{"formula": "LaZn2GaAl(010) surface", "sg": "Imm2, orthorhombic", "case": "10.5 Å thick", "xc": "PET-MAD-S 1.6 (machine-learned potential)", "surface energy per unit area [J m⁻²]": 1.2}